Computed values

a-InGaZnO (In:Ga:Zn = 5:1:6), O atom (bonded to 1 In, 1 Ga and 1 Zn; 2.93 Å from the defect) at an O vacancy holding one H (charge +1; as H on metal; the missing O was bonded to 2 In and 1 Ga; nearest metals Ga at 1.8 Å, In at 2.5 Å, In at 2.5 Å, Zn at 3.2 Å and In at 3.6 Å) by HSE06 on r2SCAN geometries (remark: such values missed their lab check; a learned potential made the glass) => quadrupole coupling C_Q of ¹⁷O 4.97 MHz
a-InGaZnO (In:Ga:Zn = 2:3:1), O atom (of a hydroxyl; neighbours Ga at 1.84 Å (which has 4 O), In at 2.13 Å (6 O); H at 1.029 Å; 1.03 Å from the defect) at interstitial H (charge -1; as a hydroxyl; nearest metals Ga at 2.1 Å, Ga at 2.3 Å, In at 2.4 Å, Zn at 2.7 Å and Zn at 3.2 Å) by r²SCAN (remark: such values missed their lab check; a learned potential made the glass; the structure isn't a minimum in HSE06; metals trap two of the electrons, and in HSE06 such forms are almost never as stable as charge +1) => quadrupole coupling C_Q of ¹⁷O 6.59 MHz, field-gradient asymmetry η 0.29
am-Ga₂O₃, O atom (bonded to 3 Ga; 3.76 Å from the defect) (the higher in coupling of 2 such) at interstitial H (charge -1; as a hydroxyl; nearest metals Ga at 2.3 Å, Ga at 2.3 Å, Ga at 2.4 Å, Ga at 2.5 Å and Ga at 2.9 Å) by LAK on r2SCAN geometries (remark: such values missed their lab check; a learned potential made the glass; metals trap two of the electrons; includes a lasting rearrangement of the glass) => quadrupole coupling C_Q of ¹⁷O 5.70 MHz
a-InGaZnO (In:Ga:Zn = 3:1:2), O atom (bonded to 2 In, 1 Ga and 1 Zn; 3.84 Å from the defect) at an O vacancy holding one H (charge -1; as H on metal; the missing O was bonded to 1 In and 3 Zn; nearest metals Zn at 1.7 Å, Zn at 1.9 Å, In at 2.0 Å, Zn at 2.1 Å and Zn at 3.3 Å) by LAK on r2SCAN geometries (remark: such values missed their lab check; a learned potential made the glass; it may ionize in a larger cell; metals trap two of the electrons, and in HSE06 such forms are almost never as stable as charge +1) => quadrupole coupling C_Q of ¹⁷O 2.70 MHz
a-InGaZnO (In:Ga:Zn = 1:2:1), O atom (bonded to 1 In, 1 Ga and 1 Zn; 2.62 Å from the defect) at interstitial H (charge -1; as H on metal; nearest metals Ga at 1.6 Å, Zn at 2.6 Å, Ga at 2.8 Å, Zn at 2.9 Å and In at 3.0 Å) by LAK on r2SCAN geometries (remark: such values missed their lab check; a learned potential made the glass; usually not the lowest form at this charge; includes a lasting rearrangement of the glass; the sign means little, as η is near 1) => quadrupole coupling C_Q of ¹⁷O 4.97 MHz
amorphous In-Ga-Zn oxide (In:Ga:Zn = 3:1:1), O atom (bonded to 2 In, 1 Ga and 1 Zn at 1.91 to 2.29 Å), defect-free, quenched sample 7 by r2SCAN with semicore states (remark: such values missed their lab check; a learned potential made the glass) => quadrupole coupling C_Q of ¹⁷O 3.38 MHz
amorphous In-Zn-O with In:Zn = 1:5, O atom (bonded to 4 Zn; 3.59 Å from the defect) at interstitial H (charge +1; as a hydroxyl; nearest metals Zn at 2.4 Å, Zn at 2.4 Å, Zn at 2.5 Å, Zn at 2.6 Å and Zn at 2.7 Å) by r²SCAN (remark: such values missed their lab check; a learned potential made the glass; includes a lasting rearrangement of the glass; the sign means little, as η is near 1) => quadrupole coupling C_Q of ¹⁷O -1.63 MHz, field-gradient asymmetry η 0.90
amorphous In-Ga-Zn oxide (In:Ga:Zn = 1:3:6), O atom (bonded to 1 Ga and 3 Zn at 1.90 to 2.22 Å), defect-free, quenched sample 7 by r2SCAN with semicore states (remark: such values missed their lab check; a learned potential made the glass) => quadrupole coupling C_Q of ¹⁷O -3.10 MHz
a-InGaZnO (In:Ga:Zn = 1:4:1), O atom (bonded to 2 In and 2 Ga; 3.71 Å from the defect) at interstitial H (charge -1; as H on metal; nearest metals In at 1.8 Å, In at 3.0 Å, Ga at 3.1 Å, Ga at 3.2 Å and Ga at 3.2 Å) by r²SCAN (remark: such values missed their lab check; a learned potential made the glass; usually not the lowest form at this charge; includes a lasting rearrangement of the glass) => quadrupole coupling C_Q of ¹⁷O 3.16 MHz, field-gradient asymmetry η 0.27
amorphous In-Ga-Zn oxide (In:Ga:Zn = 2:1:3), O atom (bonded to 2 Ga and 1 Zn; 3.74 Å from the defect) at an O vacancy (charge +2; the missing O was bonded to 2 In and 2 Zn; nearest metals In at 2.4 Å, In at 2.4 Å, Zn at 2.6 Å, Zn at 3.4 Å and Zn at 3.5 Å) by HSE06 on r2SCAN geometries (remark: such values missed their lab check; a learned potential made the glass) => quadrupole coupling C_Q of ¹⁷O -4.34 MHz
amorphous Ga-Zn-O with Ga:Zn = 1:1, O atom (bonded to 2 Ga and 2 Zn at 1.86 to 2.48 Å), quenched structure 5, no defects by r2SCAN with semicore states (remark: such values missed their lab check; a learned potential made the glass; the sign means little, as η is near 1) => quadrupole coupling C_Q of ¹⁷O 3.57 MHz
amorphous In-Ga-O with In:Ga = 2:1, O atom (bonded to 3 In; 3.78 Å from the defect) at interstitial H (charge +1; as a hydroxyl; nearest metals In at 2.5 Å, In at 2.5 Å, In at 2.6 Å, In at 2.9 Å and Ga at 3.0 Å) by HSE06 on r2SCAN geometries (remark: such values missed their lab check; a learned potential made the glass) => quadrupole coupling C_Q of ¹⁷O 5.08 MHz
amorphous In-Ga-Zn oxide (In:Ga:Zn = 3:2:1), O atom (bonded to 4 In; 2.75 Å from the defect) at interstitial H (charge +1; as a hydroxyl; nearest metals Ga at 2.5 Å, In at 2.6 Å, In at 2.8 Å, In at 3.1 Å and In at 3.3 Å) by LAK on r2SCAN geometries (remark: such values missed their lab check; a learned potential made the glass) => quadrupole coupling C_Q of ¹⁷O -2.56 MHz
amorphous In-Ga-Zn oxide (In:Ga:Zn = 2:1:1), O atom (bonded to 2 In and 1 Ga; 3.63 Å from the defect) at an O vacancy with one H 3.7 Å away (charge -1; as H on metal; the missing O was bonded to 1 In, 1 Ga and 1 Zn; the metals nearest to the vacant site are In at 2.2 Å, In at 2.6 Å, Ga at 3.3 Å, Zn at 3.6 Å and Ga at 3.8 Å) by r²SCAN (remark: such values missed their lab check; a learned potential made the glass; it may ionize in a larger cell; metals trap two of the electrons, and in HSE06 such forms are almost never as stable as charge +1; includes a lasting rearrangement of the glass) => quadrupole coupling C_Q of ¹⁷O 4.30 MHz, field-gradient asymmetry η 0.35
amorphous Ga-Zn oxide (Ga:Zn = 2:1), O atom (neighbours Ga at 1.89 Å (which has 5 O), Ga at 1.90 Å (4 O), Zn at 2.02 Å (4 O), Zn at 2.09 Å (4 O); 3.89 Å from the defect) at an O vacancy (charge +2; the missing O was bonded to 2 Ga and 2 Zn; nearest metals Ga at 2.1 Å, Ga at 2.3 Å, Zn at 2.4 Å, Zn at 2.7 Å and Ga at 3.6 Å) by LAK on r2SCAN geometries (remark: such values missed their lab check; a learned potential made the glass; the sign means little, as η is near 1) => quadrupole coupling C_Q of ¹⁷O 2.20 MHz, field-gradient asymmetry η 0.83
amorphous In-Zn-O with In:Zn = 2:1, O atom (bonded to 4 In; 3.29 Å from the defect) at an O vacancy holding two H (charge +2; as one H on metal and a hydroxyl; the missing O was bonded to 2 In and 2 Zn; nearest metals Zn at 2.2 Å, In at 2.2 Å, Zn at 2.3 Å, In at 2.6 Å and In at 2.9 Å) by r²SCAN (remark: such values missed their lab check; a learned potential made the glass; includes a lasting rearrangement of the glass) => quadrupole coupling C_Q of ¹⁷O -1.64 MHz, field-gradient asymmetry η 0.30
amorphous In-Ga-O with In:Ga = 1:5, O atom (bonded to 1 In and 2 Ga at 1.82 to 2.13 Å), quenched structure 3, no defects by LAK on r2SCAN geometries (remark: such values missed their lab check; a learned potential made the glass) => quadrupole coupling C_Q of ¹⁷O 4.99 MHz
amorphous In-Ga oxide (In:Ga = 1:1), O atom (bonded to 2 In and 2 Ga; 3.90 Å from the defect) at an O vacancy holding two H (charge +2; as one H on metal and a hydroxyl; the missing O was bonded to 2 In and 1 Ga; nearest metals Ga at 1.8 Å, In at 2.3 Å, In at 2.9 Å, In at 3.7 Å and Ga at 3.7 Å) by LAK on r2SCAN geometries (remark: such values missed their lab check; a learned potential made the glass) => quadrupole coupling C_Q of ¹⁷O -2.62 MHz
a-InGaZnO (In:Ga:Zn = 1:3:2), O atom (bonded to 2 In and 2 Ga; 3.81 Å from the defect) at interstitial H (charge +1; as a hydroxyl; nearest metals Ga at 2.4 Å, Ga at 2.5 Å, Ga at 2.5 Å, Zn at 2.6 Å and In at 3.1 Å) by LAK on r2SCAN geometries (remark: such values missed their lab check; a learned potential made the glass) => quadrupole coupling C_Q of ¹⁷O 4.16 MHz
amorphous In-Ga-Zn oxide (In:Ga:Zn = 5:1:3), O atom (bonded to 1 In, 1 Ga and 2 Zn; 2.65 Å from the defect) at an O vacancy (charge 0; the missing O was bonded to 2 In and 2 Zn; nearest metals Zn at 1.5 Å, In at 1.9 Å, In at 2.0 Å, Zn at 2.9 Å and Zn at 3.5 Å) by LAK on r2SCAN geometries (remark: such values missed their lab check; a learned potential made the glass; the structure isn't a minimum in HSE06) => quadrupole coupling C_Q of ¹⁷O 1.71 MHz
amorphous In-Ga oxide (In:Ga = 1:2), O atom (bonded to 3 Ga at 1.89 to 1.90 Å), defect-free, quenched sample 6 by r2SCAN with semicore states (remark: such values missed their lab check; a learned potential made the glass) => quadrupole coupling C_Q of ¹⁷O 5.96 MHz
amorphous Ga-Zn-O with Ga:Zn = 1:5, O atom (bonded to 4 Zn at 1.91 to 2.08 Å), quenched structure 7, no defects by LAK on r2SCAN geometries (remark: such values missed their lab check; a learned potential made the glass) => quadrupole coupling C_Q of ¹⁷O -1.52 MHz
amorphous In-Zn-O with In:Zn = 1:2, O atom (bonded to 1 In and 3 Zn; 3.07 Å from the defect) at an O vacancy (charge +2; the missing O was bonded to 2 In and 2 Zn; nearest metals In at 2.4 Å, Zn at 2.5 Å, Zn at 2.7 Å, In at 2.8 Å and Zn at 2.9 Å) by HSE06 on r2SCAN geometries (remark: such values missed their lab check; a learned potential made the glass; includes a lasting rearrangement of the glass) => quadrupole coupling C_Q of ¹⁷O -1.51 MHz
amorphous In-Zn oxide (In:Zn = 1:1), O atom (bonded to 1 In and 3 Zn; 3.17 Å from the defect) at an O vacancy (charge 0; the missing O was bonded to 1 In and 3 Zn; nearest metals In at 1.9 Å, Zn at 2.0 Å, Zn at 2.3 Å, Zn at 2.4 Å and In at 2.9 Å) by HSE06 on r2SCAN geometries (remark: such values missed their lab check; a learned potential made the glass; it may ionize in a larger cell) => quadrupole coupling C_Q of ¹⁷O -1.78 MHz